[r²SCAN+rVV10] Ge3Te2Se (space group Pmmn): density = 6.06 g/cm³
[r²SCAN+U] VScZnO4 (space group C2/m): density = 4.76 g/cm³
[r2SCAN meta-GGA] Sn4Cu3PtLa2 (space group P-4m2): density = 8.65 g/cm³
[r²SCAN+U] TaTiSr2O6 (space group P4/mmm): density = 6.55 g/cm³